Computed values

crystal  symmetry  case  method  remark  result
bcc Ta  -  F interstitial, in the lowest form on its migration path  RPBE  the same calculation in PBEsol missed its lab check  relaxation volume 11.0 Å3
o-HfO$_2$  No. 29  Ti substitutional on Hf paired with a N substitutional on O, in its lowest form at each charge  r2SCAN  not checked against measurements  relaxation volume of the defect with charge +1, electron chemical potential at the VBM -0.9 Å3; relaxation volume at charge +1, Fermi level at the bottom of the conduction band 0.9 Å3; slope of defect formation energy vs. (001) biaxial tensile strain, charge state +1, Fermi level at VBM 62 meV/%; strain coefficient of the formation energy for uniaxial stress along [100], tension positive, charge state q = +1, E$_F$ = VBM 48 meV/%
Mo$_3$Al  No. 223  O$_{\mathrm{i}}$ diffusion, at the highest saddle for diffusion in three dimensions, O next to 4 Mo and 1 Al  r2SCAN  rough, from a coarse k-mesh  relaxation volume 10.9 Å3
zinc-blende GaAs  F-43m  interstitial B, in the lowest form on its migration path  r2SCAN  a rival form or path lies close; this method missed its lab check  relaxation volume of the defect with charge -1, electron chemical potential at the VBM 13.3 Å3; relaxation volume at charge -1, Fermi level at the bottom of the conduction band -4.4 Å3
4H-SiC  No. 186  Cd substitutional on Si, in its lowest form at each charge  DD-r2SCAN  not checked against measurements  relaxation volume of the defect with charge -1, electron chemical potential at the VBM 10.9 Å3; relaxation volume at charge -1, Fermi level at the bottom of the conduction band 10.4 Å3; slope of defect formation energy vs. (001) biaxial tensile strain, charge state -1, Fermi level at VBM -229 meV/%; dE_f/dε for uniaxial stress ∥ [100] (ε > 0 in tension, q = -1, E$_F$ = E$_{VBM}$, min. over orientations) -129 meV/%; max. dE_f/dε over orientations (uniaxial stress ∥ [100], tensile ε > 0, q = -1, E$_F$ = E$_{VBM}$) -73 meV/%
alpha-Ti  No. 194  lattice vacancy paired with Si on a lattice site, in the lowest form on its migration path  RPBE  a rival form or path lies close; the same calculation in PBEsol missed its lab check  relaxation volume -14.1 Å3
ordered Hf$_{0.5}$Zr$_{0.5}$O$_2$  No. 7  Si substitutional on Hf paired with a F substitutional on O, an ordered alloy, in its lowest form at each charge  HSE06  not checked against measurements  relaxation volume of the defect with charge -1, electron chemical potential at the VBM 7.6 Å3; relaxation volume at charge -1, Fermi level at the bottom of the conduction band 5.8 Å3; slope of defect formation energy vs. (001) biaxial tensile strain, charge state -1, Fermi level at VBM -234 meV/%; strain coefficient of the formation energy for uniaxial stress along [100], tension positive, charge state q = -1, E$_F$ = VBM -63 meV/%
Os$_2$Al$_3$  No. 139  Os on the Al site, the 2a Al site  r2SCAN  -  ΔV$_{rel}$, 245-site supercell 2.3 Å3; minimum interatomic distance between the defect atom and Os 2.66 Å; Bader charge on the Os point-defect atom -0.09 e; Os defect site moment along the supercell's total magnetic moment 1.28 μ_B
Si  -  In on a lattice site paired with As on a lattice site, in its lowest form at each charge  r2SCAN  -  relaxation volume ΔV$_{rel}$ of the 0 charge state 13.6 Å3; strain derivative of the formation energy in charge state 0 under tensile biaxial strain in the (001) plane -104 meV/%; lowest slope of formation energy vs. tensile strain among defect orientations, uniaxial stress along [110], charge 0 -51 meV/%; rate of change of the formation energy with uniaxial-stress tensile strain along [110], q = 0, highest value over orientations -47 meV/%
m-ZrO$_2$  -  missing Zr atom paired with a Si substitutional on Zr, in the lowest form on its migration path  r2SCAN  a rival form or path lies close; an unsure charge correction; not checked against measurements  relaxation volume of the defect with charge -4, electron chemical potential at the VBM 11.8 Å3; relaxation volume at charge -4, Fermi level at the bottom of the conduction band 11.3 Å3
MgO  -  Zn substitutional on Mg, in its lowest form at each charge  HSE06  not checked against measurements  relaxation volume ΔV$_{rel}$ of the 0 charge state 1.0 Å3; strain derivative of the formation energy in charge state 0 under tensile biaxial strain in the (001) plane -14 meV/%; strain coefficient of the formation energy for uniaxial stress along [110], tension positive, charge state q = 0 -7 meV/%
NiAl  No. 221  Hf substitutional on Ni  r2SCAN  -  ΔV$_{rel}$, 216-site supercell 16.7 Å3; minimum interatomic distance between the defect atom and Al 2.68 Å; Bader charge on the Hf point-defect atom 0.86 e
wurtzite GaN  P63mc  interstitial Pd, in the lowest form on its migration path  PBEsol  a rival form or path lies close; not checked against measurements  relaxation volume of the defect with charge +2, electron chemical potential at the VBM 19.2 Å3; relaxation volume at charge +2, Fermi level at the bottom of the conduction band 30.4 Å3
alpha-quartz GeO$_2$  -  Al substitutional on Ge, in its lowest form at each charge  r2SCAN  not checked against measurements  relaxation volume of the defect with charge -1, electron chemical potential at the VBM 3.4 Å3; relaxation volume at charge -1, Fermi level at the bottom of the conduction band -3.3 Å3; slope of defect formation energy vs. (001) biaxial tensile strain, charge state -1, Fermi level at VBM -26 meV/%; dE_f/dε for uniaxial stress ∥ [100] (ε > 0 in tension, q = -1, E$_F$ = E$_{VBM}$, min. over orientations) -13 meV/%; max. dE_f/dε over orientations (uniaxial stress ∥ [100], tensile ε > 0, q = -1, E$_F$ = E$_{VBM}$) -1 meV/%
zinc-blende SiGe  F-43m  Mn on Si's site, an ordered alloy, in its lowest form at each charge  HSE06  not checked against measurements  relaxation volume of the defect with charge -1, electron chemical potential at the VBM 7.5 Å3; relaxation volume at charge -1, Fermi level at the bottom of the conduction band 10.3 Å3; slope of defect formation energy vs. (001) biaxial tensile strain, charge state -1, Fermi level at VBM -51 meV/%; dE_f/dε for uniaxial stress ∥ [110] (ε > 0 in tension, q = -1, E$_F$ = E$_{VBM}$, min. over orientations) -53 meV/%; max. dE_f/dε over orientations (uniaxial stress ∥ [110], tensile ε > 0, q = -1, E$_F$ = E$_{VBM}$) 4 meV/%
diamond (C)  -  vanadium interstitial, in the lowest form on its migration path  r2SCAN  a rival form or path lies close; this method missed its lab check  relaxation volume ΔV$_{rel}$ of the 0 charge state 19.1 Å3